Calculated properties

| formula | symmetry | case | expt. | method | remark | result |
|---|---|---|---|---|---|---|
| NbP | P63/mmc | - | - | linear response in PBEsol | - | EPC constant λ 0.32 |
| GaSb$_2$O$_6$ | P4$_2$/mnm, tetragonal | - | - | r2SCAN | - | magnetic moment 0.00 Bohr magnetons per atom |
| Cs2PdAuCl5 | P4/mmm | - | - | HSE06 | - | magnetic moment 0.00 Bohr magnetons per atom |
| SiP3 | Im-3m | - | - | PBEsol | - | ΔH$_f$ -0.05 eV per atom |
| ordered PbBr$_{0.5}$Cl$_{1.5}$ | R3m, rhombohedral | - | - | r2SCAN | - | clamped-ion dielectric permittivity ε(∞) 4.49 |
| α-CsCl | Pm-3m | - | - | r2SCAN+rVV10 | - | magnetic moment 0.00 Bohr magnetons per atom |
| K$_2$HfO$_3$ | Cmc2$_1$, orthorhombic | - | - | r2SCAN+rVV10 | - | ΔH$_f$ -2.76 eV per atom |
| zirconium silicon selenide (ZrSiSe) | P4/nmm, tetragonal | - | density = 5.98 g/cm³ (tetragonal, X-ray density) | r2SCAN | - | density 5.84 g/cc; formation energy ΔE$_{cp}$ relative to the most competing phases -87 meV per atom; energy of cohesion 5.50 eV per atom; density of states at the Fermi level 0.08 per eV per atom |
| CaPt2Ga2 | I4/mmm | - | - | PBEsol | - | magnetic moment 0.00 Bohr magnetons per atom |
| Li2CeMoN4 | I-42m | - | - | r2SCAN | - | calculated energy gap 0.93 eV |
| Rb$_2$Ga$_2$Sb$_2$O$_7$ | P$\bar{3}$m1, trigonal | - | - | r2SCAN | - | highest Γ-point phonon frequency without LO–TO splitting 915 cm⁻¹; wavenumber of the most intense Raman band in the 120–400 cm⁻¹ region 295 cm⁻¹; scattering efficiency S of the strongest band at Raman shifts from 120 to 400 cm⁻¹ 55.8 10⁻⁹ per cm and steradian; Raman efficiency summed over all non-longitudinal modes between 120 and 400 cm⁻¹ 102.7 10⁻⁹ per cm and steradian; peak area of the strongest Raman mode in the 120–400 cm⁻¹ region normalized to the area of the entire spectrum 17 % |
| Ti$_3$AsSe$_3$ | P6$_3$/m, hexagonal | - | - | r2SCAN | - | max. atomic moment 0.51 μ_B; spontaneous magnetization 0.07 T; abs(P(E$_F$)) 22 %; energy gain of the FM state over the most stable alternative spin configuration 6 meV per magnetic atom |
| SrPtAl2 | Cmcm | - | - | r2SCAN | - | density 6.26 g/cc; formation energy ΔE$_{cp}$ relative to the most competing phases -34 meV per atom; energy of cohesion 4.55 eV per atom; density of states at the Fermi level 0.45 per eV per atom |
| InS | C2/m | - | - | r2SCAN | - | maximum eigenvalue of the hole effective-mass tensor 0.82 m0; energy separation between the highest and second-highest valence bands at the VBM k-point 1.39 eV; minimum energy separation to the next conduction band for states near the CBM 2.06 eV; smallest energy separation to the next band among states near the valence band maximum 1.12 eV; mean intralayer effective mass of holes with the r²SCAN functional 0.40 m0 |
| AgPb$_2$Br$_5$ | C2/c, monoclinic | - | - | r2SCAN+rVV10 | - | ΔH$_f$ -0.90 eV per atom |
| Lu$_2$PbC | P6$_3$/mmc, hexagonal | - | - | r2SCAN+rVV10, from the Fermi surface | - | average plasma frequency 4.67 eV |
| ScHfAl3C4 | P63mc | - | - | PBEsol, at 300 K with vibrations | - | mean atomic volume at T = 300 K from the PBEsol functional with lattice vibrations 11.81 A^3/atom |
| Mg$_4$Pt$_3$ | P4/mmm, tetragonal | - | - | r2SCAN | - | ΔH$_f$ -0.79 eV per atom |
| ordered Na$_{2.75}$Li$_{0.25}$PO$_4$ | P$\bar{4}$2$_1$c, tetragonal | - | - | r2SCAN | without LO-TO splitting | maximum zone-center phonon frequency (no LO-TO splitting) 1097 cm⁻¹ |
| MgRhSn | F-43m | - | - | r2SCAN | - | solar absorptance of a flat surface 28 %; plasmonic figure of merit −ε′/ε″ at 633 nm 0.82; R(633 nm) 63 %; luminous transmittance in daylight (10 nm film) 39 %; absolute reflectance anisotropy between polarizations at 633 nm 0 points; redness minus yellowness (a* − b*) -5 |
| Ca2RhH6 | Fm-3m | - | - | PBEsol | - | bulk resistivity at room temperature 15.6 uOhm cm |
| PaRuSn | F$\bar{4}$3m, cubic | - | - | r2SCAN | - | density 10.66 g/cc; formation energy ΔE$_{cp}$ relative to the most competing phases 187 meV per atom; energy of cohesion 5.70 eV per atom; density of states at the Fermi level 1.71 per eV per atom |
| orthorhombic barium metasilicate | - | - | formation enthalpy = -1608 kJ/mol (orthorhombic) | r2SCAN | - | ΔH$_f$ -3.23 eV per atom |
| BaPtZn$_2$ | Cmcm, orthorhombic | - | - | r2SCAN | - | magnetic moment 0.00 Bohr magnetons per atom |
| LiMn$_3$N | Pm$\bar{3}$m, cubic | - | - | r2SCAN | - | ΔH$_f$ -0.27 eV per atom |
| AuTe2Br | Cmcm, no. 63 | - | - | HSE06 | - | calculated energy gap 0.55 eV |
| Mo8P5 | Pm | - | - | r2SCAN | - | spin polarization of the current (negative for minority spin) 0.0 %; lowest intraband plasma frequency over all polarization directions 1.69 eV; maximum plasma frequency over all directions 4.41 eV; electron mean free path–resistivity product λρ_0 18.9 10⁻¹⁶ Ω m²; ρ × λ (best axis) 9.0 10⁻¹⁶ Ω m²; ρ × λ (worst-case axis) 47.4 10⁻¹⁶ Ω m² |
| NaCaPdH$_6$ | F$\bar{4}$3m, cubic | - | - | isotropic Eliashberg theory in r2SCAN | - | r2SCAN superconducting transition temperature from isotropic Eliashberg theory 6.2 K |
| yttrium oxytungstate (Y$_2$WO$_6$) | P2$_1$2$_1$2$_1$, orthorhombic | - | - | r2SCAN | - | calculated energy gap 3.74 eV |
| KB$_4$N$_4$ | P$\bar{6}$m2, hexagonal | - | - | r2SCAN | - | cell volume per atom 19.7 A^3/atom |
| LiSiC$_2$ | P$\bar{3}$m1, trigonal | gap: HSE06, wavelength: 589, thickness: 500 | - | r2SCAN with independent particles and HSE06's gap, at long wavelengths | - | long-wavelength refractive index (IPA) 2.30; zero-frequency birefringence at the independent-particle level 0.231 |
| BaCa$_2$Si | I4/mcm, tetragonal | - | - | a learned potential, which relaxed it where DFT didn't | - | average atomic volume at the MLIP-relaxed geometry 33.85 A^3/atom; MLFF formation energy at the MLFF-optimized geometry -0.184 eV per atom; MLIP hull distance at the MLIP-optimized geometry 180 meV per atom |